{"formula": "Cu2Mn3Te4", "sg": "Pna21", "xc": "DFT (r2SCAN)", "average volume per atom [A^3/atom]": 24.7}
{"formula": "TiMo₄Fe₃", "sg": "R-3m", "xc": "DFT (r2SCAN)", "average volume per atom [A^3/atom]": 14.2}
{"formula": "Ag2ZnPtO4", "sg": "P2/c", "case": "no spin", "xc": "DFT (r2SCAN)", "average volume per atom [A^3/atom]": 12.9}
{"formula": "ordered SrLaFe₄Ge₁.₅Si₂.₅", "sg": "P4mm", "xc": "DFT (r2SCAN)", "average volume per atom [A^3/atom]": 17.8}
{"formula": "Zn₃InN₃", "sg": "Cmc2₁", "xc": "DFT (r2SCAN)", "average volume per atom [A^3/atom]": 13.5}
{"formula": "K₄PbO₃(O₂)", "sg": "P-1", "xc": "DFT (r2SCAN)", "average volume per atom [A^3/atom]": 19.8}
{"formula": "RbTlO₂", "sg": "Fdd2", "xc": "DFT (r2SCAN)", "average volume per atom [A^3/atom]": 19.2}
{"formula": "W3Pb", "sg": "C2/m", "xc": "DFT (r2SCAN)", "average volume per atom [A^3/atom]": 19.6}